Within PBEsol, Sr2NbTiO6 in P4/mmm, no. 123 is found to have an energy of formation of -3.15 eV per atom.

Within PBE, Fe4Co8GaSi3 in R-3m, no. 166 is found to have a volume of 11.3 Å³ per atom.